Simulation summary

crystal  space group  case  theory  remark  result
2H-WS2 (P63/mmc) with V on 12.5% of the W sites (2.3×10²¹ cm⁻³)  -  bulk layered crystal, periodic array of neutral dopants, at the undoped r2SCAN+rVV10 lattice, no spin-orbit coupling  r2SCAN on r2SCAN+rVV10 geometries  not checked against measurements  mean energy of the minority-spin V d level in the conduction band (above the valence band edge) 1.85 eV; bottom of the minority-spin V d level in the conduction band (above the valence band edge) 1.09 eV; top of the minority-spin V d level in the conduction band (above the valence band edge) 2.68 eV; fractional occupation of the conduction-band V d level in the minority spin channel 0.0 %; share on V of the minority-spin V d level in the conduction band 43 %
LaF3(0001) facet  -  reaction La(CO)* + CO(g) → La(CO)2* at a top La atom (originally bonded to 9 F), lateral cell area of 1.33 nm²  r2SCAN+rVV10  not checked against measurements; a state may be metastable  energy change on ligand uptake 2.35 eV
a-InGaZnO4 (cooling rate 3 K/ps)  -  O atom (neighbours Ga at 1.84 Å (which has 4 O), Ga at 1.87 Å (4 O), Zn at 1.97 Å (4 O)), pristine structure from quench run 4, 1 eV line broadening, absolute energy scale set by the measured peak of ZnO  r2SCAN with half a core hole  not checked against measurements; a learned potential made the glass  O K-edge absorption cross section at the 1st of 2 peaks 1.19 Mb; O K-edge XANES peak height (absolute cross section, 2nd of 2 peaks) 0.65 Mb
alpha-AlF3  R-3c  H_{i} defect, atoms exchanged with reservoirs of the pure elements  r2SCAN with HSE06 band edges  not checked against measurements  midgap formation energy 1.30 eV; lowest-formation-energy charge state at midgap 1 e
Al2O3 glass  -  reaction Al-O + NH3 → Al-NH2 + H-O of one molecule with one Al-O bond, activated complex at one 1.88 Å bond selected for a low-lying TS, attacked Al centre with 5 O ligands, departing O linked to 3 Al at 94° and 131° to that bond  r2SCAN+rVV10  a learned potential made the glass; other bonds change too; the attacked bond doesn't fully break  imaginary frequency (rest of the glass fixed) 385 cm⁻¹; d(Al–O) between the attacked and leaving atoms 2.28 Å; distance of the molecule's nitrogen atom from the attacked aluminum atom 2.00 Å; distance between the attacking molecule's nitrogen and the transferring hydrogen 1.53 Å; internuclear distance r from the migrating H to the leaving-group O 1.10 Å
P63mc GaN containing 2.7×10²¹ cm⁻³ of Ge_Ga substitutional defects (6.25% of Ga sites)  -  neutral dopants arranged periodically, fixed undoped r2SCAN cell, without spin-orbit interaction  LAK on r2SCAN geometries  the same calculation in HSE06 missed its lab check  c-axis optical effective mass of the undoped host at the same electron density in the rigid-band approximation 0.583 m0; optical effective mass perpendicular to the c axis (undoped host, rigid bands, same electron concentration) 0.649 m0
interstitial H in a stack of amorphous HfO2 between TiN(001) electrodes with 5.2 extra O per nm²  -  2.4 Å from the outermost atomic plane of the electrode at interface 1, 8.6×10¹³ cm⁻²  DFT-r2SCAN  one site in one model; only its sign was checked against measurements  Δφbn (positive if EWF rises) -0.08 eV
isolated neutral Ag–Ta diatomic system  -  lowest-lying state found, taken as positive with the positive pole at Ta  scalar-relativistic r2SCAN  -  permanent dipole moment (PDM) at R = 1.5 Å 2.43 D; permanent dipole moment (PDM) at R = 1.6 Å 2.21 D; permanent dipole moment (PDM) at R = 1.8 Å 1.62 D; permanent dipole moment (PDM) at R = 2 Å 1.43 D; permanent dipole moment (PDM) at R = 2.2 Å 1.16 D; permanent dipole moment (PDM) at R = 2.4 Å 1.03 D
indium and tantalum co-doped tetragonal-phase ZrO2 (P42/nmc), at 3.12% and 3.12% of cation sites, respectively  -  fully relaxed, single Zr30InTaO64 SQS  DFT-PBEsol  the same calculation in r2SCAN+rVV10 missed its lab check  energy relative to the polar orthorhombic Pca2_1 phase 28.8 meV per formula unit
Cu  Fm-3m  randomly placed P atoms on Cu sites, 12.0 per 100 lattice sites  DFT-PBEsol  -  atomic RMSD from ideal lattice sites 0.11 Å; largest principal strain against the perfect crystal at equal volume (in any cell, uncertain by up to 2 points) 0.7 %
amorphous Ta2O5 surface bearing 4.7 OH groups per nm²  -  reaction O-H* + MoOCl4 → O-MoOCl3* + HCl, lateral cell area: 1.27 nm²  rev-vdW-DF2//r2SCAN+rVV10  r2SCAN+rVV10 missed its lab check on barriers; a lower path may exist; a proton moves first, over the path's highest saddle; one patch of a glass that a learned potential made; other bonds change too; the slab has a lower form  transition-state energy (relative to the separated reactants, after a proton's move) -1.23 eV
hydrogen-terminated Si(001)-2×1 surface with SB steps in the rebonded configuration  -  reaction SiH4(g) + H* → SiH3* + H2(g) (exchange with a surface group; the molecule's Si atom gives one of its own H atoms to the leaving group, and takes the surface's) at a surface Si atom that is rebonded to a step, 4.73 nm² slab cell  RPBE//r2SCAN+rVV10  not checked against measurements  E_ads before reaction (negative = bound) 0.13 eV; reaction energy after desorption of the gaseous product, relative to the separated reactants 0.01 eV; E(adsorbed products) − E(separated reactants), before desorption 0.02 eV; energy needed to release the adsorbed product into the gas phase -0.02 eV
bare Ru(0001) surface  -  band of the C-C stretch of CH bonded to two C and Ru (the 2nd highest in wavenumber of 4 such; one mode per cell) at the reacting site after the step aniline → NHPh* + H* (aniline dissociates at a bond to H), lateral cell size 1.0 nm²  DFT-PBEsol  the product may have lower forms  bond length averaged over the stretching bonds 1.448 Å
diamond-cubic Ge  -  Ge_{i} defect, at the experimental lattice parameters, charge state 0  DFT-r2SCAN  such values missed their lab check; one k-point can split like atoms by about 0.3 eV  initial-state contribution to the Ge 2p XPS binding-energy shift from the pristine crystal, averaged over 2 atoms 6.4 Å from the defect centre -0.15 eV
a-In–Ga–Zn–O with cation ratio In:Ga:Zn = 4:2:3  -  O atom (neighbours Zn at 1.98 Å (which has 4 O), Zn at 2.01 Å (5 O), In at 2.13 Å (5 O), In at 2.24 Å (5 O); 2.95 Å from the defect) at an O vacancy (charge +1; the missing O was bonded to 4 In; nearest metals In at 2.2 Å, In at 2.3 Å, In at 2.4 Å, In at 2.5 Å and In at 3.2 Å)  DFT-r2SCAN  not checked against measurements; a learned potential made the glass; it may ionize in a larger cell; this form is never the stable one in HSE06  A_iso(¹⁷O) -48.6 MHz; smallest-magnitude principal value of the ¹⁷O hyperfine tensor -41.6 MHz; principal ¹⁷O hyperfine coupling constant of intermediate magnitude -42.1 MHz; principal ¹⁷O HFCC (largest in magnitude) -62.1 MHz
gas-phase reaction HfCp(OH)3 → HfCp(OH)2 + OH  -  -  ωB97M-V//PBE0-D3(BJ)  not checked against measurements  BDE_298 514.8 kJ/mol; ΔG_rxn at 298 K and 1 bar 473 kJ/mol; ΔG_rxn at 500 K and 1 bar 444 kJ/mol; ΔG_rxn at 700 K and 1 bar 417 kJ/mol
CHCCH* → CHC* + CH* on Mo(321)  -  -  optB88-vdW//rev-vdW-DF2  the same calculation in rev-vdW-DF2 missed its lab check  forward activation barrier from the adsorbed reactant 0.75 eV
aqueous cleavage of the Si-N bond of SiCl(OH)2-NHSiH3 (a cluster model of nitride with leftover Cl) by OH⁻  -  3 additional explicit water molecules, 1 M etchant, associative mechanism  LC-ωPBE-D3(BJ)/SMD//B3LYP-D4  this method missed its lab check; a lower path may exist; ωB97M-V's Si-N barriers are far below those from measured etch rates  ΔG‡(25 °C, largest rise from reactants or any earlier minimum) 68.2 kJ/mol; log10(k_Eyring/s⁻¹) per bond at 25 °C with 1 mol/L etchant 0.8
bare Rh(111)  -  surface Rh atom (bonded to 9 Rh, and to Cl and Mo of the adsorbate; 0.2 Å above the adsorbate-free surface's top heavy atom; one of 2 alike) beside the adsorbed product of the step MoCl5 → MoCl4* + Cl*, coverage 1.01 per nm²  r2SCAN on r2SCAN+rVV10 geometries  the product may have lower forms  Rh Bader charge (ground state) 0.04 e; Q_Bader of Rh (final state, incl. core-hole charge) -0.08 e
electron-induced loss of a singly charged chlorine cation from gas-phase SOCl leaving neutral SO and 2 free electrons  -  -  r2SCAN-D4//ωB97X-D3(BJ)  not checked against measurements  thermochemical onset at 0 K 15.48 eV
reaction Ir(acac)3(g) + 9/2 Zn(C2H5)2(g) → Ir(s) + 9/2 Zn(g) + 27/2 C2H4(g) + 6 CO(g) + 6 H2(g)  -  acac: acetylacetonate  ωB97M-V with measured sublimation enthalpies  this method missed its lab check  ΔH_rxn(298 K) 16.07 eV
x = 1.75 composition of a-SiOₓ modeled by Si40O70  -  reaction Si-O + HF → Si-F + H-O of one molecule with one Si-O bond, attack at the Si of one SiO4 unit, 1.63 Å bond picked for low final-state energy, leaving O shared by 2 Si with a bridging angle of 139°  r2SCAN+rVV10  this method missed its lab check on reaction energies; the glass is a bond-switching model  reaction energy ΔE referenced to the isolated molecule and the bare glass, negative if favorable -1.02 eV
methylated amorphous SiO2 with 2.8 × 10¹⁴ Si-CH3/cm² and 1.4 × 10¹⁴ OH/cm² (SiOCH model)  -  reaction O-H* + RuCp2 → O-Ru(C5H5)* + CpH (RuCp2 = bis(cyclopentadienyl)ruthenium) at a full inhibitor layer of bis(dimethylamino)dimethylsilane (bound by SiMe2(NMe2)2 + H* → SiC4H12N* + C2H7N; 0.7 per nm²), 10 Pa gas pressure, 1.45 nm² cell  transition-state theory on HSE06-D3(BJ)//r2SCAN+rVV10  not checked against measurements; one patch of a glass that a learned potential made; the slab may have a lower form; with estimated vibrations  Arrhenius activation energy of the surface reaction starting from the adsorbed state at 250 °C 2.61 eV; decadic logarithm of the rate coefficient in s⁻¹ for reaction out of the adsorbed state at 250 °C -13.1; decadic logarithm of the reverse reaction rate constant, k in s⁻¹, at 250 °C 7.4; −kB d ln k_des/d(1/T) of the gaseous product at 250 °C 1.25 eV; log10 of the rate coefficient for desorption of the gaseous product in s⁻¹ at 250 °C 6.5; base-10 logarithm of the reactive sticking coefficient, 250 °C -24.5
gas-phase dissociative electron attachment e⁻ + Hf(NMe2)3(OMe) → Hf(NMe2)2(OMe)⁻ + NMe2  -  -  B2GP-PLYP-D3(BJ)//ωB97X-D3(BJ)  not checked against measurements  thermochemical onset at 0 K 3.91 eV